Relaxed structures from a DFT study of these cases:
- As on Ga's site with added H near the interface of Al2O3 on cation-terminated In0.5Ga0.5As(001)
- As on Ga's site near the interface of Al2O3 on cation-terminated In0.5Ga0.5As(001)

They can include metastable forms and reference structures, such as a clean host or a free molecule. Learned potentials proposed many of the starting structures, and made any amorphous part.

A periodic cell (Al58As49Ga27H3In28O98, charge +2, net moment 1 μB), relaxed in r2SCAN:
263
Lattice="11.849 0 0 0 11.7451 0 0.4268 0.5867 31.418" pbc="T T T"
In 0.466 0.128 0.041
In 6.535 5.636 0.002
Ga 9.102 3.148 0.095
O 7.887 10.614 0.132
Ga 2.658 3.325 0.228
In 11.45 6.608 0.262
In 6.138 0.072 0.453
Ga 2.91 9.178 0.845
Ga 8.984 9.287 0.836
As 4.39 4.751 1.506
As 7.66 1.818 1.655
As 10.267 4.724 1.654
As 7.544 7.474 1.731
As 1.691 1.672 1.817
As 1.559 7.472 1.827
As 10.556 10.794 1.877
As 4.427 10.635 1.998
In 0.058 3.227 3.103
In 5.933 3.277 3.058
Ga 9.026 0.373 3.22
Ga 3.117 6.086 3.182
Ga 8.892 6.082 3.23
In 6.005 8.962 3.261
In 0.089 9.124 3.297
Ga 3.012 0.35 3.385
As 1.703 4.633 4.623
As 7.642 10.533 4.611
As 4.472 1.804 4.697
As 10.33 1.843 4.702
As 7.537 4.629 4.678
As 4.35 7.593 4.725
As 10.306 7.579 4.655
As 1.701 10.539 4.784
In 6.029 0.235 6.11
In 11.904 0.309 6.15
Ga 3.053 3.212 6.148
In 0.109 6.139 6.095
Ga 8.966 9.069 6.119
Ga 8.942 3.233 6.168
In 5.989 6.131 6.159
Ga 3.035 9.072 6.231
As 1.704 1.733 7.617
As 7.607 1.71 7.596
As 4.395 4.667 7.628
As 10.349 4.696 7.594
As 1.66 7.588 7.647
As 7.602 7.611 7.608
As 10.329 10.527 7.589
As 4.419 10.551 7.635
Ga 8.972 0.243 9.047
Ga 3.018 0.241 9.12
In 6.018 3.188 9.058
In 11.948 3.218 9.061
Ga 3.031 6.116 9.097
Ga 8.991 6.153 9.069
In 5.983 9.053 9.094
In 11.911 9.091 9.106
As 4.435 1.725 10.534
As 10.33 1.733 10.481
As 7.627 4.663 10.51
As 7.616 10.514 10.527
As 1.682 4.665 10.577
As 4.385 7.571 10.558
As 10.352 7.58 10.586
As 1.587 10.587 10.608
Ga 3.104 3.209 11.992
Ga 9.059 3.244 11.981
In 6.061 6.132 11.996
Ga 2.942 9.024 11.964
Ga 8.89 8.994 11.999
In 6.013 11.967 11.984
In 11.959 6.12 12.096
In 11.846 0.442 12.187
As 4.402 10.425 13.341
As 7.607 1.781 13.432
As 4.511 4.631 13.447
H 10.67 1.652 13.471
As 1.839 1.774 13.513
As 7.626 7.538 13.546
As 10.306 10.421 13.465
As 10.327 4.683 13.552
As 1.658 7.622 13.588
In 11.563 2.739 14.814
Ga 3.144 11.911 14.784
Ga 3.104 6.041 14.899
In 5.95 9.036 14.871
As 8.928 11.966 14.864
In 5.994 3.182 15.065
Ga 9.044 6.139 15.091
In 11.716 8.883 15.143
As 1.809 4.338 16.162
As 1.564 10.637 16.185
As 4.596 1.356 16.349
As 7.434 10.696 16.285
As 4.46 7.526 16.44
As 7.707 4.524 16.529
As 10.332 1.2 16.58
As 10.386 7.365 16.786
Ga 2.852 9.062 17.501
Ga 8.835 9.099 17.503
Ga 3.147 2.785 17.601
In 6.483 6.452 17.771
Ga 8.909 2.702 17.922
In 1.673 5.768 18.2
O 1.542 7.857 18.202
O 7.357 8.228 18.347
In 6.095 0.44 18.354
In 1.248 11.73 18.536
O 1.711 2.046 18.644
O 7.848 1.487 18.939
O 4.346 3.376 18.924
H 9.832 3.502 18.874
O 2.886 10.252 18.989
O 8.755 10.2 19.11
O 3.38 6.035 19.522
O 4.332 0.768 19.634
Al 0.921 8.362 19.738
Al 7.248 9.341 19.74
O 5.773 10.329 19.66
O 0.834 4.657 19.785
Al 4.65 4.847 19.791
O 6.081 5.895 19.774
O 11.309 9.282 19.802
Al 1.203 2.948 20.09
Al 10.184 10.716 20.133
O 11.776 11.7 20.105
Al 4.092 10.841 20.168
Al 4.41 2.286 20.628
O 11.908 7.106 20.686
Al 8.053 1.511 20.758
O 11.514 2.538 20.816
O 2.328 8.382 20.848
O 6.31 2.246 20.903
Al 3.161 6.876 21.047
O 9.631 0.557 21.089
O 2.651 2.956 21.112
O 7.222 8.264 21.181
Al 0.505 5.546 21.266
O 4.792 4.07 21.376
Al 6.259 6.751 21.356
O 8.606 3.144 21.482
Al 10.911 8.459 21.465
O 9.547 9.702 21.503
Al 11.468 0.895 21.696
O 3.25 10.654 21.793
Al 10.334 3.324 21.93
Al 6.779 3.718 21.925
O 7.387 11.953 21.909
O 2.185 5.699 21.983
O 4.619 6.971 21.971
O 4.351 1.22 22.204
O 10.964 4.97 22.195
O 1.304 0.962 22.413
O 6.973 5.475 22.354
Al 2.18 9.304 22.403
Al 3.104 4.112 22.457
O 9.845 7.463 22.492
Al 8.439 8.636 22.542
O 0.359 9.166 22.495
Al 6.033 1.107 22.633
Al 9.017 11.496 22.805
Al 2.917 12.119 22.863
O 10.886 11.504 23.078
O 11.055 2.349 23.229
O 6.566 2.723 23.366
Al 10.281 6.077 23.483
O 1.625 3.8 23.599
O 2.884 8.12 23.569
O 4.194 4.778 23.708
O 8.534 10.017 23.728
Al 1.101 2.101 23.814
Al 3.819 6.583 23.845
O 7.589 7.732 23.849
Al 11.864 10.305 23.846
O 8.866 1.206 23.927
O 1.857 10.387 24.041
Al 7.272 6.029 24.06
O 8.964 5.215 24.233
O 6.209 0.481 24.384
O 2.835 1.337 24.378
O 11.769 6.404 24.409
Al 7.371 1.798 24.616
Al 1.194 5.152 24.733
O 5.31 6.841 24.732
Al 10.344 1.692 24.883
Al 2.433 9.002 25.055
Al 8.18 8.968 25.136
O 12.123 1.475 25.232
Al 5.075 4.639 25.249
O 2.646 5.989 25.241
O 11.048 9.588 25.226
O 6.826 4.803 25.251
O 6.371 9.57 25.416
O 9.488 7.594 25.55
Al 8.569 4.164 25.702
Al 11.422 7.808 25.697
O 10.27 3.382 25.757
Al 3.72 1.479 25.909
Al 5.421 8.181 25.907
Al 6.1 11.248 25.864
O 4.664 3.031 25.976
O 7.862 2.546 26.079
O 1.271 8.345 26.175
O 3.748 8.777 26.179
O 9.767 0.518 26.258
O 1.062 4.333 26.304
O 4.592 11.816 26.551
O 8.615 9.721 26.72
Al 10.303 10.531 26.703
Al 0.759 1.072 26.848
O 4.555 5.371 26.894
Al 2.647 5.127 27.026
O 11.167 6.592 27.034
O 2.414 1.51 27.138
Al 11.439 3.69 27.081
Al 9.401 6.67 27.053
O 6.611 7.483 27.075
O 12.111 11.197 27.055
O 6.964 12.077 27.209
O 8.763 5.052 27.252
Al 8.484 1.286 27.363
Al 2.62 8.127 27.57
Al 4.884 3.678 27.746
O 11.566 2.096 27.865
O 1.942 6.484 27.968
Al 5.629 6.344 28.114
Al 7.656 8.845 28.053
O 3.129 3.833 28.214
O 10.844 9.463 28.208
Al 12.132 6.23 28.435
O 4.196 7.588 28.366
Al 5.433 12.123 28.364
O 4.933 2.109 28.481
O 8.855 2.671 28.544
O 6.302 4.624 28.462
O 8.888 7.471 28.473
O 6.085 9.72 28.452
Al 12.226 10.438 28.615
Al 8.048 4.226 28.714
O 11.769 4.52 28.677
O 1.977 9.547 28.667
Al 3.101 1.973 28.77
O 9.25 12.05 28.805
Al 10.546 1.45 29.214
O 3.729 11.92 29.159
Al 5.203 8.575 29.424
Al 10.018 8.485 29.463
O 8.461 9.505 29.54
O 6.188 7.118 29.739
O 11.457 7.199 29.673
O 11.754 11.801 29.707
Al 3.033 10.486 29.754
Al 8.09 11.166 29.786
O 6.536 12.041 29.833
O 1.735 2.159 29.925
Al 0.643 3.559 30.015
O 8.337 4.755 30.432
O 10.9 2.7 30.57
O 4.179 9.382 30.577
H 4.14 3.277 30.686
O 1.487 4.674 31.073
O 10.48 8.816 31.188
O 2.132 10.782 31.238

A periodic cell (Al58As49Ga27H3In28O98, charge +3), relaxed in r2SCAN:
263
Lattice="11.849 0 0 0 11.7451 0 0.4268 0.5867 31.418" pbc="T T T"
In 0.478 0.104 0.029
Ga 9.107 3.123 0.088
O 7.895 10.594 0.136
Ga 2.656 3.291 0.207
In 11.461 6.574 0.253
In 6.143 0.046 0.455
Ga 2.921 9.145 0.838
Ga 8.989 9.259 0.823
As 4.411 4.704 1.492
As 7.68 1.783 1.655
As 10.284 4.687 1.652
As 7.563 7.431 1.724
As 1.713 1.632 1.812
As 1.582 7.426 1.814
As 10.584 10.743 1.867
As 4.445 10.591 2.001
In 0.072 3.178 3.091
In 5.95 3.237 3.052
Ga 9.058 0.32 3.194
Ga 3.145 6.036 3.16
Ga 8.914 6.039 3.224
In 6.031 8.915 3.253
In 0.118 9.07 3.288
Ga 3.033 0.306 3.382
As 1.726 4.588 4.6
As 7.674 10.49 4.591
As 4.485 1.769 4.698
As 10.342 1.786 4.685
As 7.552 4.589 4.672
As 4.367 7.547 4.708
As 10.322 7.543 4.655
As 1.714 10.498 4.778
In 6.088 0.202 6.079
In 11.918 0.261 6.14
Ga 3.063 3.172 6.146
Ga 8.948 3.157 6.139
In 0.139 6.076 6.071
In 6.011 6.092 6.146
Ga 8.99 9.032 6.121
Ga 3.064 9.021 6.203
As 10.365 4.608 7.536
As 1.694 1.708 7.612
As 7.606 1.688 7.618
As 4.404 4.64 7.619
As 1.67 7.55 7.611
As 7.611 7.583 7.597
As 4.47 10.518 7.574
As 10.321 10.521 7.602
Ga 3.106 0.223 9.024
Ga 9.001 6.038 8.973
Ga 8.975 0.23 9.086
In 6.006 3.157 9.082
In 11.924 3.153 9.086
Ga 3.043 6.085 9.072
In 6.025 9.045 9.087
In 11.906 9.021 9.052
As 1.713 10.505 10.437
As 1.656 4.656 10.542
As 7.63 4.654 10.503
As 10.337 7.451 10.455
As 4.405 7.552 10.522
As 4.397 1.708 10.55
As 10.319 1.701 10.59
As 7.612 10.52 10.564
In 0.203 0.244 11.939
Ga 8.941 8.87 11.856
Ga 2.992 8.996 11.931
In 6.02 0.252 12.031
Ga 3.011 3.183 11.993
Ga 9.007 3.254 12.029
In 6.08 6.143 11.992
In 11.947 6.098 12.069
As 10.672 10.061 13.066
As 4.323 10.497 13.336
As 4.461 4.643 13.387
As 1.608 1.804 13.504
As 7.462 1.942 13.494
As 1.688 7.592 13.539
As 7.604 7.62 13.531
As 10.315 4.692 13.577
H 9.738 10.986 13.874
Ga 3.172 6.128 14.829
Ga 3 11.961 14.774
In 5.954 9.186 14.867
As 8.82 0.571 15.047
In 11.731 3.087 15.118
In 5.869 3.279 15.108
Ga 8.981 6.18 15.082
In 11.763 8.81 15.081
As 1.956 4.432 16.197
As 1.45 10.677 16.184
As 4.531 1.365 16.315
As 7.379 10.892 16.343
As 4.443 7.638 16.412
As 7.6 4.627 16.536
As 10.268 1.544 16.707
As 10.308 7.457 16.753
Ga 2.793 9.126 17.483
Ga 8.786 9.224 17.511
Ga 3.151 2.757 17.658
In 6.423 6.562 17.79
Ga 8.811 2.969 18.078
In 1.643 5.816 18.246
O 1.51 7.896 18.198
O 7.327 8.324 18.348
In 6.075 0.5 18.406
O 1.672 2.078 18.648
In 1.186 11.76 18.551
O 4.347 3.402 18.933
O 7.833 1.586 18.967
O 2.841 10.303 18.98
H 9.557 3.87 19.092
O 8.726 10.276 19.136
O 3.363 6.059 19.528
O 4.296 0.811 19.63
Al 0.903 8.404 19.743
O 5.737 10.372 19.7
O 0.799 4.683 19.789
Al 4.639 4.877 19.803
O 6.058 5.941 19.779
O 11.289 9.321 19.802
Al 7.222 9.4 19.774
Al 1.17 2.973 20.107
O 11.749 11.738 20.135
Al 10.164 10.756 20.161
Al 4.053 10.876 20.173
Al 4.389 2.314 20.657
O 11.89 7.134 20.673
Al 8.033 1.539 20.793
O 11.476 2.571 20.821
O 2.315 8.406 20.844
O 6.283 2.265 20.93
O 9.607 0.587 21.119
O 2.628 2.984 21.111
Al 3.141 6.899 21.061
O 7.204 8.293 21.191
Al 0.473 5.577 21.277
O 4.768 4.095 21.385
Al 6.243 6.778 21.374
O 8.574 3.163 21.531
Al 10.891 8.482 21.465
O 9.527 9.722 21.508
Al 11.44 0.936 21.732
O 3.218 10.676 21.79
O 7.362 11.968 21.922
Al 10.306 3.355 21.953
Al 6.758 3.736 21.96
O 2.157 5.717 21.981
O 4.599 6.984 21.98
O 4.323 1.229 22.211
O 10.94 4.998 22.21
O 1.287 0.991 22.422
O 6.946 5.495 22.37
Al 2.163 9.319 22.408
Al 3.078 4.138 22.463
O 9.834 7.485 22.496
O 0.343 9.186 22.491
Al 8.427 8.655 22.552
Al 6.005 1.115 22.652
Al 8.994 11.516 22.827
Al 2.889 12.126 22.875
O 10.866 11.522 23.1
O 11.037 2.357 23.231
O 6.525 2.734 23.394
Al 10.255 6.107 23.506
O 1.609 3.817 23.605
O 2.87 8.13 23.57
O 4.177 4.786 23.718
O 8.524 10.033 23.74
Al 1.096 2.119 23.832
O 8.84 1.225 23.942
Al 3.815 6.597 23.866
O 7.587 7.746 23.856
Al 11.848 10.316 23.852
O 1.845 10.401 24.042
Al 7.233 6.052 24.082
O 8.941 5.23 24.243
O 6.186 0.486 24.396
O 2.82 1.341 24.391
O 11.761 6.421 24.411
Al 7.343 1.808 24.638
Al 1.183 5.171 24.742
O 5.322 6.861 24.724
Al 10.33 1.695 24.889
Al 2.425 9.014 25.058
Al 8.178 8.973 25.145
O 12.112 1.488 25.24
Al 5.067 4.596 25.246
O 2.637 6.005 25.249
O 11.041 9.591 25.229
O 6.81 4.798 25.256
O 6.373 9.572 25.427
O 9.489 7.593 25.549
Al 8.558 4.167 25.702
Al 11.42 7.816 25.704
O 10.259 3.384 25.758
Al 3.712 1.459 25.919
Al 5.421 8.186 25.917
Al 6.092 11.245 25.873
O 4.665 3.002 25.982
O 7.849 2.551 26.098
O 1.268 8.351 26.181
O 3.745 8.781 26.174
O 9.761 0.517 26.259
O 1.059 4.334 26.305
O 4.583 11.799 26.566
O 8.617 9.717 26.731
Al 10.3 10.531 26.71
Al 0.753 1.069 26.851
O 4.554 5.35 26.882
Al 2.647 5.121 27.028
O 11.167 6.586 27.031
O 2.409 1.496 27.149
Al 11.434 3.685 27.078
Al 9.401 6.662 27.05
O 6.619 7.472 27.07
O 12.105 11.194 27.053
O 6.958 12.075 27.215
O 8.76 5.046 27.255
Al 8.48 1.28 27.367
Al 2.621 8.12 27.563
Al 4.883 3.664 27.749
O 11.565 2.094 27.87
O 1.945 6.478 27.969
Al 5.635 6.327 28.099
Al 7.664 8.831 28.059
O 3.128 3.824 28.216
O 10.849 9.45 28.207
O 4.205 7.576 28.346
Al 12.135 6.219 28.427
Al 5.432 12.115 28.372
O 4.933 2.099 28.491
O 6.303 4.61 28.459
O 8.893 7.458 28.474
O 6.096 9.705 28.458
O 8.864 2.657 28.554
Al 12.231 10.427 28.608
Al 8.049 4.211 28.711
O 11.767 4.511 28.677
O 1.982 9.539 28.663
Al 3.102 1.961 28.777
O 9.25 12.033 28.803
Al 10.54 1.441 29.211
O 3.732 11.911 29.173
Al 5.208 8.555 29.417
Al 10.028 8.468 29.461
O 8.47 9.488 29.551
O 6.187 7.096 29.733
O 11.464 7.183 29.67
O 11.757 11.789 29.703
Al 3.038 10.469 29.754
Al 8.094 11.148 29.786
O 6.541 12.025 29.838
O 1.739 2.149 29.933
Al 0.639 3.545 30.009
O 8.339 4.734 30.433
O 10.903 2.683 30.571
O 4.183 9.359 30.571
H 4.146 3.252 30.672
O 1.486 4.653 31.077
O 10.49 8.786 31.189
O 2.14 10.754 31.243
In 6.968 6.196 31.405

A periodic cell (Al58As49Ga27H3In28O98, charge +3), relaxed in r2SCAN:
263
Lattice="11.849 0 0 0 11.7451 0 0.4268 0.5867 31.418" pbc="T T T"
In 0.474 0.118 0.025
Ga 9.111 3.132 0.082
O 7.893 10.608 0.127
Ga 2.657 3.307 0.209
In 11.459 6.59 0.252
In 6.144 0.064 0.444
Ga 2.92 9.166 0.836
Ga 8.991 9.279 0.819
As 4.4 4.734 1.492
As 10.276 4.707 1.649
As 7.672 1.804 1.652
As 7.556 7.455 1.716
As 1.7 1.652 1.809
As 1.573 7.453 1.814
As 10.566 10.779 1.872
As 4.437 10.621 1.995
In 5.941 3.264 3.046
In 0.065 3.204 3.093
Ga 9.038 0.355 3.215
Ga 3.132 6.065 3.167
Ga 8.901 6.064 3.219
In 6.019 8.94 3.244
In 0.106 9.101 3.281
Ga 3.021 0.332 3.38
As 1.708 4.622 4.606
As 10.303 7.575 4.637
As 7.638 10.522 4.599
As 4.468 1.802 4.686
As 10.322 1.842 4.698
As 7.536 4.621 4.668
As 4.346 7.59 4.71
As 1.697 10.529 4.774
In 6.041 0.231 6.093
In 11.901 0.302 6.135
Ga 3.06 3.203 6.148
In 0.114 6.117 6.073
In 5.991 6.123 6.149
Ga 8.967 9.052 6.109
Ga 8.937 3.226 6.177
Ga 3.036 9.057 6.224
As 1.68 1.746 7.599
As 7.568 1.731 7.599
As 4.383 4.682 7.62
As 10.319 4.728 7.582
As 1.643 7.582 7.623
As 7.58 7.621 7.591
As 10.308 10.535 7.567
As 4.412 10.564 7.607
Ga 8.939 0.237 9.029
In 11.935 3.248 9.041
Ga 3.037 0.27 9.084
In 6.058 3.268 9.109
Ga 3.021 6.12 9.096
Ga 8.921 6.128 9.098
In 5.974 9.056 9.083
In 11.878 9.064 9.069
As 10.359 1.691 10.425
As 4.396 1.781 10.512
As 4.389 7.567 10.545
As 1.647 10.518 10.516
As 7.58 10.537 10.52
As 7.725 4.604 10.585
As 1.644 4.693 10.57
As 10.303 7.61 10.57
In 5.959 0.247 11.946
In 6.108 6.097 11.949
In 11.957 0.31 12.011
Ga 3.037 3.22 12.004
Ga 2.966 9.007 11.972
Ga 8.87 9.032 12.008
In 11.927 6.164 12.072
Ga 9.504 2.771 12.47
As 4.343 10.488 13.336
H 10.48 1.829 13.42
As 4.473 4.67 13.414
As 10.28 10.512 13.436
As 1.674 1.804 13.489
As 7.501 1.777 13.473
As 7.572 7.588 13.535
As 10.339 4.782 13.614
As 1.617 7.666 13.573
Ga 3.043 11.962 14.771
Ga 3.115 6.128 14.858
In 5.918 9.108 14.864
As 8.879 12.01 14.878
In 11.706 3.025 15.034
In 5.925 3.245 15.084
Ga 8.988 6.206 15.103
In 11.672 8.948 15.121
As 1.931 4.395 16.196
As 1.524 10.661 16.198
As 4.567 1.353 16.321
As 7.435 10.712 16.31
As 4.449 7.578 16.434
As 10.327 1.3 16.527
As 7.67 4.562 16.528
As 10.373 7.409 16.769
Ga 2.828 9.087 17.501
Ga 8.831 9.12 17.532
Ga 3.171 2.76 17.638
In 6.461 6.486 17.784
Ga 8.887 2.738 17.927
In 1.653 5.794 18.235
O 1.525 7.877 18.204
In 6.087 0.456 18.36
O 7.349 8.252 18.363
O 1.7 2.066 18.641
In 1.235 11.745 18.555
O 7.845 1.504 18.935
O 4.363 3.386 18.93
H 9.806 3.552 18.871
O 2.873 10.272 18.987
O 8.746 10.225 19.125
O 3.375 6.043 19.526
O 4.32 0.787 19.621
Al 0.914 8.381 19.747
O 5.763 10.35 19.662
O 0.818 4.668 19.79
Al 4.648 4.859 19.802
O 6.072 5.914 19.779
O 11.3 9.297 19.805
Al 7.239 9.364 19.76
Al 1.195 2.959 20.099
Al 10.178 10.731 20.149
O 11.768 11.715 20.117
Al 4.083 10.858 20.17
Al 4.413 2.296 20.638
O 11.903 7.116 20.682
Al 8.05 1.518 20.762
O 11.504 2.55 20.815
O 2.327 8.392 20.847
O 6.308 2.252 20.903
O 9.626 0.568 21.096
O 2.649 2.967 21.108
Al 3.156 6.886 21.056
O 7.213 8.279 21.191
Al 0.495 5.559 21.277
O 4.79 4.075 21.382
Al 6.256 6.761 21.368
O 8.6 3.152 21.484
Al 10.904 8.467 21.469
O 9.54 9.71 21.51
Al 11.46 0.913 21.713
O 3.243 10.662 21.789
Al 10.327 3.335 21.936
Al 6.779 3.722 21.932
O 7.381 11.953 21.906
O 2.178 5.705 21.983
O 4.614 6.974 21.976
O 4.348 1.218 22.198
O 10.956 4.979 22.201
O 1.303 0.973 22.413
O 6.97 5.48 22.358
Al 2.177 9.31 22.407
Al 3.098 4.12 22.46
O 9.841 7.47 22.494
O 0.357 9.173 22.492
Al 6.029 1.105 22.637
Al 8.434 8.642 22.551
Al 9.01 11.499 22.812
Al 2.912 12.122 22.864
O 10.881 11.509 23.085
O 11.051 2.347 23.224
O 6.558 2.723 23.369
Al 10.274 6.087 23.492
O 1.62 3.806 23.598
O 2.882 8.123 23.569
O 4.189 4.779 23.711
O 8.53 10.021 23.736
Al 1.105 2.106 23.819
Al 11.861 10.308 23.848
O 8.858 1.211 23.928
Al 3.817 6.586 23.855
O 7.588 7.733 23.853
O 1.857 10.391 24.04
Al 7.266 6.031 24.067
O 8.96 5.215 24.235
O 6.204 0.481 24.385
O 2.836 1.341 24.377
O 11.77 6.409 24.407
Al 7.363 1.8 24.622
Al 1.193 5.157 24.736
O 5.314 6.84 24.734
Al 10.342 1.687 24.88
Al 2.434 9.006 25.056
Al 8.181 8.966 25.141
O 12.123 1.476 25.231
Al 5.076 4.629 25.248
O 2.645 5.992 25.245
O 11.049 9.587 25.225
O 6.825 4.798 25.252
O 6.374 9.567 25.42
O 9.491 7.59 25.547
Al 8.569 4.16 25.7
Al 11.425 7.81 25.698
O 10.27 3.377 25.753
Al 3.722 1.474 25.909
Al 5.424 8.179 25.91
Al 6.099 11.245 25.864
O 4.669 3.022 25.977
O 7.859 2.543 26.086
O 1.273 8.346 26.177
O 3.751 8.777 26.178
O 9.768 0.514 26.254
O 1.064 4.33 26.303
O 4.592 11.81 26.554
O 8.619 9.715 26.726
Al 10.304 10.528 26.704
Al 0.761 1.068 26.845
O 4.558 5.362 26.892
Al 2.65 5.122 27.026
O 11.171 6.588 27.03
Al 9.404 6.663 27.049
O 2.416 1.504 27.137
Al 11.439 3.684 27.075
O 6.618 7.476 27.074
O 12.111 11.194 27.052
O 6.964 12.072 27.209
O 8.769 5.044 27.251
Al 8.485 1.278 27.359
Al 2.624 8.121 27.565
Al 4.887 3.671 27.745
O 11.571 2.093 27.866
O 1.947 6.479 27.969
Al 5.634 6.335 28.107
Al 7.664 8.833 28.055
O 3.131 3.827 28.216
O 10.85 9.454 28.206
Al 12.136 6.222 28.427
O 4.203 7.583 28.359
Al 5.435 12.12 28.361
O 4.936 2.104 28.484
O 8.867 2.659 28.548
O 6.308 4.616 28.461
O 8.895 7.46 28.473
O 6.099 9.713 28.459
Al 12.231 10.431 28.609
Al 8.053 4.214 28.707
O 11.769 4.514 28.674
O 1.981 9.541 28.665
Al 3.105 1.965 28.767
O 9.251 12.035 28.797
Al 10.541 1.445 29.205
O 3.733 11.915 29.161
Al 5.209 8.566 29.42
Al 10.027 8.474 29.459
O 8.47 9.491 29.549
O 6.191 7.107 29.736
O 11.462 7.187 29.669
Al 3.038 10.477 29.749
O 11.755 11.793 29.703
Al 8.09 11.153 29.776
O 6.54 12.035 29.831
O 1.744 2.154 29.928
Al 0.644 3.55 30.005
O 8.343 4.74 30.43
O 10.905 2.688 30.568
O 4.185 9.373 30.574
H 4.152 3.266 30.682
O 1.484 4.661 31.075
O 10.494 8.804 31.187
O 2.139 10.77 31.238
In 6.971 6.205 31.403
